{"compound": "a-Al2O3-coated a-InGa3Zn2O8", "system": "Ga atom (bonded to 3 O at 1.86 to 1.98 Å and 1 Zn at 2.39 Å; 1.4 Å from the defect's centre; 0.6 Å into the amorphous InGa3Zn2O8 from the interface) at an O vacancy (charge 0; 0.2 Å into the amorphous InGa3Zn2O8 from the interface) in a stack", "method": "HSE06 ΔSCF", "remark": "atoms' shifts narrowly missed their lab check; one small model of the interface", "Ga 2p CLS vs. mean BE inside defect-free a-InGa3Zn2O8 [eV]": -0.79}
{"compound": "the reaction cyclo[CCHCH2CHCHCHCHCH]* → cyclo[CCCH2CHCHCHCHCH]* + H* on Al/Cu-terminated θ-CuAl2(101)", "method": "harmonic transition-state theory on rev-vdW-DF2", "remark": "this method missed its lab check on barriers", "log10 of the forward rate constant in s⁻¹ at 200 °C": 2.8, "log10 of the forward rate constant in s⁻¹ at 300 °C": 4.6, "log10 of the forward rate constant in s⁻¹ at 400 °C": 5.9, "log10 of the reverse rate coefficient in s⁻¹ per surface site at 300 °C, for unit coverages of the reacting species": 4.6}
{"compound": "amorphous In-Ga-Zn oxide (In:Ga:Zn = 2:1:1)", "system": "O atom (neighbours In at 2.08 Å (which has 5 O), In at 2.10 Å (4 O), In at 2.27 Å (4 O), In at 2.30 Å (5 O); 2.69 Å from the defect) at an O vacancy (charge 0; the missing O was bonded to 3 In and 1 Zn; nearest metals Zn at 1.5 Å, In at 2.1 Å, In at 2.1 Å, In at 2.6 Å and In at 3.5 Å)", "method": "LAK with a full core hole on r²SCAN geometries", "remark": "such values missed their lab check; a learned potential made the glass; it may ionize in a larger cell", "chemical shift of the O K absorption edge onset vs. the same atom with the defect absent [eV]": -0.23, "O K-edge XAS centroid shift vs. the same atom in the defect-free structure [eV]": -0.13}
{"compound": "amorphous InGaO_x (In/Ga = 1/5)", "system": "O atom (bonded to 3 Ga at 1.87 to 1.88 Å), defect-free, quenched sample 4", "method": "r2SCAN", "remark": "such values missed their lab check; a learned potential made the glass", "¹⁷O C_Q [MHz]": 6.55, "EFG tensor asymmetry": 0.27}
{"compound": "amorphous InZnO_x (In/Zn = 1/1)", "system": "O atom (neighbours Zn at 1.98 Å (which has 4 O), Zn at 2.00 Å (4 O), In at 2.10 Å (4 O), In at 2.39 Å (6 O)), defect-free, quenched sample 6, 1 eV broadening, energy scale calibrated to ZnO's measured peak", "method": "r²SCAN with a full core hole", "remark": "such values missed their lab check; a learned potential made the glass", "O K-edge absorption threshold (taken at a cross-section of 0.25 Mb) [eV]": 531.74, "absorption-weighted mean photon energy ⟨E⟩ at the O K edge from 528 to 548 eV [eV]": 538.47, "energy of the 1st of 4 peaks in the oxygen K-edge X-ray absorption spectrum [eV]": 533.9, "E_peak (O K-edge XAS, 2nd of 4 peaks) [eV]": 535.7, "energy of the 3rd of 4 absorption maxima at the oxygen K edge [eV]": 538.4, "O K-edge XANES peak energy (peak 4 of 4) [eV]": 547.2}
{"compound": "Al5W", "space_group": "P6322", "system": "interstitial C next to a vacancy of Al, vacancy on the 6g Al site", "method": "RPBE + defect scattering theory", "remark": "not checked against measurements; only the initial slope, as a whole at.% may add far less", "orientationally averaged specific residual resistivity (dilute limit) [μΩ cm per at.%]": 51.9}
{"compound": "hafnon (HfSiO4)", "system": "Zr(Si) defect", "method": "DD-RSH-CAM", "remark": "this charge state isn't settled", "dNN(Zr–O) at q = +4 [angstrom]": 1.89, "Zr dopant offset from the lattice site at q = +4 [angstrom]": 1.75, "dNN(Zr–O) at q = +3 [angstrom]": 1.89, "Zr dopant offset from the lattice site at q = +3 [angstrom]": 1.38, "dNN(Zr–O) at q = 0 [angstrom]": 1.88, "Zr dopant offset from the lattice site at q = 0 [angstrom]": 0.00}
{"compound": "amorphous GaZnO_x (Ga/Zn = 2/1)", "system": "O atom (bonded to 2 Ga and 1 Zn; 3.50 Å from the defect) at an O vacancy holding two H (charge 0; as two H on metals; the missing O was bonded to 2 Ga and 1 Zn; nearest metals Ga at 2.0 Å, Zn at 2.0 Å, Ga at 2.3 Å, Ga at 3.2 Å and Ga at 3.2 Å)", "method": "HSE06 on r²SCAN geometries", "remark": "such values missed their lab check; a learned potential made the glass; the sign means little, as η is near 1", "¹⁷O C_Q [MHz]": -5.41}
{"compound": "amorphous InGaZnO4 (cooled at 270 K/ps)", "system": "In atom (neighbours O at 2.09, 2.13, 2.17, 2.32 and 2.44 Å; H at 1.79 Å; nearest metal Ga at 2.98 Å; 1.79 Å from the defect) at an O vacancy holding one H (charge 0; as H on metal; the missing O was bonded to 2 In and 1 Ga; nearest metals Ga at 1.9 Å, In at 2.3 Å, Zn at 2.7 Å, In at 2.7 Å and In at 3.6 Å)", "method": "HSE06 on r²SCAN geometries", "remark": "a learned potential made the glass; it may ionize in a larger cell; this form is never the stable one in HSE06", "s-orbital spin population in the atom's PAW sphere [electrons]": 0.002, "p-electron spin moment of the atom within its PAW sphere [electrons]": 0.003, "local d spin magnetization in the PAW sphere [electrons]": 0.002}
{"compound": "Mg diffusion along the Σ5(310)[001] symmetric tilt GB in bcc Mo", "method": "PBEsol", "remark": "the same calculation in r2SCAN missed its lab check; may depend on the cell's width", "activation energy for diffusion along [001] (including any defect formation energy) [eV]": 2.88, "activation energy for diffusion along [1-30] (including any defect formation energy) [eV]": 2.88, "activation energy in the easiest direction minus the bulk value [eV]": -1.27, "effective boundary activation energy with segregation, Qgb + E_seg, minus the bulk activation energy (lowest-Q direction) [eV]": -1.46}
{"compound": "amorphous mixed oxide of indium, gallium and zinc in the atomic proportions 1:4:1", "system": "Ga atom (with a share of the trapped electrons; neighbours O at 1.90, 1.91 and 1.97 Å; nearest metal In at 2.93 Å; 3.04 Å from the defect) at interstitial H (charge -1; as a hydroxyl; nearest metals Ga at 2.4 Å, In at 2.7 Å, Ga at 3.0 Å, Ga at 3.3 Å and Ga at 3.4 Å)", "method": "HSE06 on r²SCAN geometries", "remark": "such values missed their lab check; a learned potential made the glass; metals trap two of the electrons, and in HSE06 such forms are almost never as stable as charge +1; includes a lasting rearrangement of the glass", "gallium-71 quadrupolar coupling C_Q [MHz]": 15.8, "EFG tensor asymmetry": 0.54}
{"compound": "amorphous mixed oxide of indium, gallium and zinc in the atomic proportions 2:1:3", "system": "O atom (bonded to 1 In and 3 Zn; 3.29 Å from the defect) at interstitial H (charge -1; as H on metal; nearest metals Zn at 1.7 Å, In at 1.9 Å, Zn at 2.9 Å, Zn at 3.4 Å and Ga at 3.5 Å)", "method": "r2SCAN", "remark": "such values missed their lab check; a learned potential made the glass; usually not the lowest form at this charge; includes a lasting rearrangement of the glass", "¹⁷O C_Q [MHz]": 3.00, "EFG tensor asymmetry": 0.53}
{"compound": "fluorinated rutile SnO2(110), with 9.3 F per nm²", "system": "reaction Sn* + 4 F* + SiI4(g) → Sn vacancy + SnF3I(g) + SiFI3(g) at a top Sn atom (originally bonded to 5 O and 1 F), 1.29 nm² cell", "method": "r²SCAN+rVV10", "remark": "this method missed its lab check on which materials etch; sensitive to the slab's thickness", "overall reaction energy, normalized per atom removed [eV]": 4.63}
{"compound": "8-formula-unit BaZrO3 perovskite supercell with 1 Nb substituted for Zr and 1 N for O", "system": "lowest arrangement found, stress-free, space group P4, pseudocubic axes a ≤ b ≤ c", "method": "PBEsol on r²SCAN+rVV10 geometries", "remark": "this method missed its lab check", "electronic dielectric constant along a": 5.10, "b-axis optical permittivity": 5.10, "clamped-ion dielectric constant in the c direction": 5.21}
{"compound": "GaP", "space_group": "F-43m", "system": "interstitial Ni at the perfect screw dislocation, Burgers vector 1/2⟨110⟩, line along ⟨110⟩, core structure: glide set, reconstructed with a double period, one defect per 15.4 Å of line", "method": "HSE06 on r²SCAN geometries", "remark": "the same calculation in r2SCAN missed its lab check in Si", "segregation energy to the dislocation for charge state 0, sign chosen so that positive means attraction [eV]": 1.22}
{"compound": "aqueous oxidation of the Si-Si bond of SiF3-SiF3 (a cluster model of silicon) by peracetic acid", "system": "3 further explicit waters, etchant at 1 mol/L, multistep oxidation", "method": "B3LYP-D4/C-PCM", "remark": "this method missed its lab check", "Gibbs free energy at 25 °C of the upper point relative to the lower point (points taken from the ωB97M-V barrier) [kJ/mol]": 18.9}
{"compound": "tetragonal Pt2 Si1", "space_group": "I4/mmm", "system": "isolated 1.89 nm thick (001) slab, 13 atomic layers, both faces Si-terminated, 300 K, current along [110]", "method": "RPBE on rescaled r²SCAN geometries", "remark": "not checked against measurements", "ballistic conductance divided by width (Gb/W) [G₀/nm]": 10.8, "ballistic Landauer conductance per cross-sectional area G/A [×10¹⁵ S/m²]": 0.437, "Sharvin conductance per unit area relative to the bulk value": 0.820, "σ/σ_bulk (same constant τ)": 0.540}
{"compound": "low quartz (SiO2)", "system": "Na(i)–Sn(Si) complex, in its lowest form at each charge", "method": "DD-r²SCAN", "remark": "not checked against measurements", "P_min (q = +1, EF at VBM), lowest principal value of the elastic dipole tensor Pij (P > 0 for expansion) [eV]": 0.1, "median eigenvalue of Pij for q = +1 and EF = Ev (positive = lattice expansion) [eV]": 5.5, "largest principal value of the elastic dipole tensor in charge state +1 with the Fermi level at the VBM (positive for lattice expansion) [eV]": 11.8}
{"compound": "Cl loss from adsorbed SiH2Cl2 to give SiH2Cl* and Cl* on the Co/Si termination of CoSi(100) after preadsorption of 4.3 PF3/nm²", "system": "1.17 nm² cell", "method": "RPBE//rev-vdW-DF2", "remark": "the barrier may be too low, as DFT didn't follow the whole path; the reactant is unbound in this method, so this means little", "forward barrier Ea,fwd, referenced to the adsorbed reactant [eV]": 1.02}
{"compound": "hydroxylated β-Ga2O3(010), with 5.8 terminal OH and 5.8 bridging OH per nm²", "system": "reaction OH* + NH3 → NH2* + H2O (surface group's replacement), 1.37 nm² cell", "method": "transition-state theory on RPBE//r²SCAN+rVV10", "remark": "not checked against measurements; the barrier may be largely the molecule's release from another site", "log₁₀ of the first-order rate constant for reaction from the adsorbed state, in s⁻¹, at 400 °C": 6.6}
{"compound": "amorphous mixed oxide of indium, gallium and zinc in the atomic proportions 1:1:4", "system": "O atom (neighbours Ga at 1.84 Å (which has 4 O), Zn at 2.00 Å (4 O), Zn at 2.05 Å (4 O), In at 2.37 Å (4 O); 2.57 Å from the defect) at an O vacancy with one H 3.0 Å away (charge -1; as H on metal; the missing O was bonded to 1 In and 2 Zn; the metals nearest to the vacant site are In at 1.5 Å, Zn at 1.7 Å, Zn at 2.6 Å, Ga at 3.1 Å and Zn at 3.1 Å)", "method": "r²SCAN ΔSCF", "remark": "not checked against measurements; a learned potential made the glass; metals trap two of the electrons, and in HSE06 such forms are almost never as stable as charge +1; without the cell's charged background, about 0.2 eV higher per unit of positive charge", "O 1s chemical shift in binding energy, referenced to the average of all O sites in the defect-free film [eV]": 0.18}
{"compound": "polar orthorhombic (Pca21) ZrO2 with N on 3.12% of the anion sites and H on 3.12% of the anion sites", "system": "stress-free, Zr32O60N2H2 cell, uniform polarization reversal through the tetragonal structure", "method": "HSE06 on r²SCAN+rVV10 geometries", "computed bandgap energy (at the transition state) [eV]": 5.0}
{"compound": "4H-SiC", "system": "Mg(Si)–Ga(Si) complex, 4H polytype, charge -1, spin 1, on the hexagonal site of Si and the quasi-cubic site of Si, about C1 symmetry, nucleus: Si with 4 C at 1.85 to 1.89 Å, 5.02 Å from the atom with the most spin", "method": "HSE06", "remark": "the ground state is unsure", "site spin magnetisation (Voronoi-cell integration) [electrons]": 0.001, "s-orbital spin population in the atom's PAW sphere [electrons]": -0.003, "atomic p spin population ρp (PAW sphere) [electrons]": -0.007, "d-projected spin magnetization within the atom's PAW sphere [electrons]": 0.009}
{"compound": "elementary step MoO2Br2* → MoOBr2* + O* on the Si termination of Mo3Si(110) at 14.8 nm⁻² H precoverage", "system": "1.35 nm² cell", "method": "r²SCAN+rVV10//rev-vdW-DF2", "remark": "the same calculation in rev-vdW-DF2 missed its lab check on clean surfaces' barriers; the layer rearranges into a higher form than its reference, and a lower one may exist; the barrier may be too high, as the path starts above the reactants' lowest state", "forward barrier Ea,fwd, referenced to the adsorbed reactant [eV]": 1.38}